Simulation summary

Crystal	Symmetry	Case	Functional	Result
Al5Nb3O12	P-3c1, #165	gap: HSE06, wavelength: 589, thickness: 500	r2SCAN with independent particles and HSE06's gap, at long wavelengths	zero-frequency IPA refractive index n(0) 2.38; independent-particle birefringence Δn in the long-wavelength limit 0.597
Zr4SiP3	P-6m2	-	PBEsol	calculated density 5.46 g/cm3; formation energy ΔEcp relative to the most competing phases 95 meV atom⁻¹; DOS at EF 0.59 per eV per atom
WSi2O6	C2/c, #15	-	r2SCAN+U	thermal-conductivity-weighted median phonon mean free path Λ50 at room temperature (Boltzmann transport, r2SCAN with Hubbard U) 16.3 nm; four-phonon contribution to the total scattering rate of heat-carrying phonons at room temperature (BTE, r2SCAN+U) 15.0 %
Mn2GaGe2N5	C222, #21	-	r²SCAN	bulk modulus B 175 GPa